DFT results

Pt2TiS5Se (P3m1, trigonal) was studied in HSE06+D3(BJ), where its calculated smallest direct gap equals 0.617 eV.